Calculated properties

Au1 Pd1 (space group R$\bar{3}$m) was studied in EAM (force field), where its lowest q = 0 optical phonon frequency ν$_{opt}$ (minus sign if imaginary) equals 69.95 cm^-1. Within GGA-PBEsol, Cs3AgO (space group P63/mmc) (-2% biaxial strain in the (10-10) plane) is found to have a lowest q = 0 optical phonon frequency ν$_{opt}$ (minus sign if imaginary) of 20.87 cm^-1, an orientationally averaged electronic relative permittivity ε$_{r}$,∞ of 5.630 and an orientationally averaged refractive index in the long-wavelength limit of 2.373.